DFT results

Task: estimate the r²SCAN result for CaLaCo4As4 (P4/mmm) (remark: doubtful; without LO-TO splitting).
Answer: ω_max(Γ) 278 cm^-1

Q: What does r²SCAN give for NbCuAl (I4mm)?
A: The average volume per atom is 15 A^3/atom.